Calculated properties

Formula, System, Theory, Remark, Result
"MgO(111) after surface hydroxylation, with 13.1 OH/nm² in bridging positions", "surface Mg atom (bonded to 5 O, and to F of the adsorbate; 1.1 Å below the adsorbate-free surface's top heavy atom; one of 3 alike) beside reacted CF2 (split into CHFO (with OH from the slab, with no bond to the surface) and F (on Mg)), surface coverage 1.09 nm⁻²", HSE06 ΔSCF on r2SCAN+rVV10 geometries, "its lab check passed, but had no case like this; other products may be lower", magnesium 2p3/2 core-electron binding energy shift (ΔCEBE) from the same level in the substrate 0.40 eV
clean Pd(111), "Mg atom (in C5H5Mg; bonded to 5 C, and to 3 Pd of the surface) of reacted MgCp2 (split into C5H5Mg (on Pd) and C5H5 (on Pd)), surface coverage 0.95 nm⁻²", RPBE ΔSCF on r2SCAN+rVV10 geometries, not checked against measurements; other products may be lower, "core-level Mg 2p3/2 binding-energy shift (relative to Mg bonded to 10 C in gaseous MgCp2, after adding the adsorbate-free surface's work function) -2.07 eV"